According to DFT-HSE06, FeCo3Ag (space group Cmcm) (remark: doubtful: it includes the strain energy of another functional's geometry) has an E_f of 0.2 eV atom⁻¹.
According to vdW-DF-C09, Al4NPAs2 (space group P3m1) (remark: doubtful: it includes the strain energy of another functional's geometry) has an E_f of -0.5 eV atom⁻¹.